crystal; symmetry; case; theory; remark; surface energy [J/m²]
As1 Cs1 F4; C2, no. 5; (1 0 0) face, film thickness 11.4 Å; r²SCAN; -; 0.10
MgPt3Ga3; R-3; (0001) surface, 11.5 Å film; r2SCAN+SOC; doubtful: it includes the strain energy of another functional's geometry; 1.12
Ir1 Ni1 O4; I4_1md, no. 109; (1 1 0) face, film thickness 6.6 Å; DFT-LDA; doubtful: it includes the strain energy of another functional's geometry; 2.13
InAl2Sb3; Cc; (010) surface, 13.3 Å film; MACE-MPA-0 (machine-learned potential); -; 0.47
L21 ScPd2Ga; -; (1 1 0) face, film thickness 20.0 Å; r2SCAN-L; doubtful: it includes the strain energy of another functional's geometry; 1.16
Ba2Pd6GaAs; R-3m; (11-20) surface, 9.9 Å film; GGA-PBEsol; -; 1.02
Sc5PtNi4; P4/mmm; (101) surface, 9.3 Å film; HISS; doubtful: it includes the strain energy of another functional's geometry; 1.85
Co2 P2 Th1; P4/nmm, no. 129; (1 0 0) face, film thickness 4.0 Å; r²SCAN; doubtful: it includes the strain energy of another functional's geometry; 1.51
InAl3P2Sb2; R3m; (11-20) surface, 10.5 Å film; r2SCAN+SOC; doubtful: it includes the strain energy of another functional's geometry; 0.62
Bi1 K1 O2; C2/c, no. 15; (1 0 0) face, film thickness 12.8 Å; MACE-MPA-0 (machine-learned potential); -; 0.46
EuH2; Pnma; (001) surface, 13.8 Å film; HSE; doubtful: it includes the strain energy of another functional's geometry; 0.71
Heusler TiCo2Sn; -; (1 1 0) face, film thickness 4.2 Å; PET-OMat-S (machine-learned potential); -; 1.46
Al1 Cu2 In1 S4; I-42m, no. 121; (1 0 0) face, film thickness 13.5 Å; WC; doubtful: it includes the strain energy of another functional's geometry; 0.93
Ba1 In2 Ir1; Cmcm, no. 63; (1 1 0) face, film thickness 8.2 Å; PET-MAD-S 1.6 (machine-learned potential); -; 0.90
Ru1 V8; I4/mmm, no. 139; (1 1 0) face, film thickness 6.3 Å; HSE; doubtful: it includes the strain energy of another functional's geometry; 3.08
Mg2Au3Cu; Cmmm; (010) surface, 13.4 Å film; PET-MAD-S 1.6 (machine-learned potential); -; 1.02